## Sr2Pd3In2 (C2/m)
DFT-r2SCAN results
In NQCC (absolute value): 67.9 MHz
highest ν_NQR(In): 11.2 MHz

## ScPd2Au8 (C2/m)
DFT-r2SCAN results
Pd NQCC (absolute value): 11.0 MHz
highest ν_NQR(Pd): 3.26 MHz